Calculated properties

Formula & Symmetry & System & Method & Average DOS within approximately ±0.2 eV of the Fermi level [states/eV per atom] \\
\hline
(110) cubic ScPdCuSn surface & F$\bar{4}$3m, no. 216 & slab thickness = 9.1 Å & BLYP & 0.511 \\